Computed values

1. the reaction Si2H6* → SiH3SiH2* + H* on Mo(110) precovered with 10.7 O per nm², 1.12 nm² cell: harmonic transition-state theory on rev-vdW-DF2 (remark: this method missed its lab check on clean surfaces' barriers; the layer has a lower arrangement that the search missed; the barrier may be too low, as DFT didn't follow the whole path; any barrier to entering the layer is left out) common logarithm of the reaction probability per surface collision from the gas phase at 300 °C, layer blocking not included 0.0